DFT results

Q: What does r2SCAN+rVV10 give for potassium scandium sulfide (KScS2) in R-3m?
A: The heat of formation is -2.1 eV/atom.

Task: estimate the the study of adsorption in the RPA (on RPBE's orbitals and structures) result for a L12 Pt3Ga(1 1 1) slab in Pm-3m.
Answer: energy of on-top CO relative to the most favourable alternative site in the random-phase approximation -0.04 eV and RPA energy of H at the top site relative to its most stable non-top site 0.21 eV

Q: What does r2SCAN meta-GGA give for LiAg16Cu7P8S32 in I-4?
A: The B_0 is 65 GPa.

Q: What does r2SCAN meta-GGA give for titanium aluminum oxide (Ti3AlO) in Cmcm?
A: The G-modulus is 88 GPa and the modulus of elasticity in tension is 222 GPa.

Q: What does r2SCAN meta-GGA give for palladium cadmium phosphide (Pd5CdP) in P4/mmm?
A: The volume per atom is 15 A^3/atom.

Q: What does DFT (PBEsol) give for beta-Nb2C?
A: The G-modulus is 130 GPa and the modulus of elasticity in tension is 334 GPa.

Task: estimate the r2SCAN meta-GGA result for cesium indium fluoride (CsInF3) in Fm-3m.
Answer: volume per atom 21 A^3/atom

Q: What does r2SCAN meta-GGA give for an intermetallic Ni8Zn(1 1 0) slab in I4/mmm?
A: The γ_surf is 2.3 J/m².

Task: estimate the r2SCAN meta-GGA result for the (10-10) surface of Zr6RhTe2 in P-62m.
Answer: γ_surf 1.3 J/m²

Task: estimate the optB86b-vdW result for β-HfNBr.
Answer: heat of formation -1.8 eV/atom

Task: estimate the DFT (PBEsol) result for dilute-limit F incorporation in zirconium aluminum carbide (ZrAl4C4) in P-3m1.
Answer: heat of solution of fluorine on the carbon sublattice -4.20 eV, enthalpy of solution of F substituting for C at the solubility limit 0.49 eV and ΔV per F-for-C substitution 3.1 Å3

Task: estimate the r2SCAN+rVV10 result for copper niobium selenide (Cu2Nb3Se6) in Cmc2_1.
Answer: net spin moment 0.0 μB per atom